First-principles data

| compound | space group | system | theory | remark | E_f [eV] |
|---|---|---|---|---|---|
| Ba7Sb4O | C2/m | neutral vacant Ba site (VBa) (site 4 of 4), 36-atom cell, from the pure elements | LDA | doubtful: it includes the strain energy of another functional's geometry | 3.48 |
| NiMoTiHf | P4mm | neutral vacant Hf site (VHf), 32-atom cell, from the pure elements | PET-OMat-S (machine-learned potential) | - | 3.55 |
| AlGaSb2 | C222 | neutral Ga on the Al site (GaAl) (site 2 of 2), 24-atom cell, from the pure elements | MACE-MPA-0+D3(BJ) (machine-learned potential) | - | -0.05 |
| Mo3TiHf2N6 | P1 | neutral Ti on the Mo site (TiMo) (site 2 of 3), 36-atom cell, from the pure elements | MACE-MPA-0 (machine-learned potential) | - | -2.63 |
| BaMgBiH | P3m1 | neutral Bi interstitial, 32-atom cell, from the pure elements | LDA | doubtful: it includes the strain energy of another functional's geometry | 2.77 |
| MgCdS2 | P-4m2 | neutral Cd-on-S antisite, 32-atom cell, from the pure elements | PBEsol+D3(BJ) | doubtful: it includes the strain energy of another functional's geometry | 5.25 |
| GaRhLi2 | F-43m | neutral vacant Li site (VLi) (next to 4 Ga and 4 Li), 32-atom cell, from the pure elements | PET-OMAD-S (machine-learned potential) | - | 1.06 |
| Nb5WC2N4 | Imm2 | neutral Nb vacancy (site 3 of 3), 24-atom cell, from the pure elements | HSE | doubtful: it includes the strain energy of another functional's geometry | 5.89 |
| SnCd2MgO4 | Amm2 | neutral Mg interstitial (Mg(i)), 32-atom cell, from the pure elements | PET-OMat-S+D3(BJ) (machine-learned potential) | doubtful: a label or description may not fit the structure that was computed | -0.85 |
| Sn3Ge9Si2 | P1 | neutral Sn-on-Ge antisite (site 5 of 9), 28-atom cell, from the pure elements | r²SCAN | - | 0.22 |
| MoWTa14 | P4/mmm | neutral O in an interstitial position (O(i)), 32-atom cell, from the pure elements | r²SCAN+D3(BJ)-ATM | doubtful: it includes the strain energy of another functional's geometry | -3.69 |
| GeSi7 | C2/m | neutral vacant Si site (VSi) (site 4 of 7), 48-atom cell, Ge-rich | HSE | doubtful: it includes the strain energy of another functional's geometry | 4.37 |
| Al3Ga3NAs5 | Pm | neutral vacant Ga site (VGa) (site 3 of 3), 24-atom cell, from the pure elements | r²SCAN | - | 3.61 |
| AlGaIn2Sb4 | Pm | neutral vacant Sb site (VSb) (site 5 of 8), 32-atom cell, from the pure elements | HSE | doubtful: it includes the strain energy of another functional's geometry | 2.44 |
| Ni14MnAs | P4/mmm | neutral vacant Ni site (VNi) (site 5 of 5), 32-atom cell, from the pure elements | r²SCAN+rVV10 | doubtful: it includes the strain energy of another functional's geometry | 1.40 |
| dolomite-type CaB2SnO6 | - | neutral vacant B site (VB), 40-atom cell, from the pure elements | MS0 | doubtful: it includes the strain energy of another functional's geometry | 9.96 |